α-cristobalite SiO2(101) with 4.9 single silanols per nm², reaction O-Ta(NMe2)4* + NH2 → O-Ta(NMe2)3(NMeCH2)* + NH3 (hydrogen abstraction by a radical; following O-H* + Ta(NMe2)5 → O-Ta(NMe2)4* + HNMe2; the grafted Ta is bonded to one O of the surface), 1.63 nm² cell | rev-vdW-DF2//r2SCAN+rVV10 (remark: not checked against measurements; no other adsorption site was searched) | binding energy of the reactant to the surface (negative if bound) -0.23 eV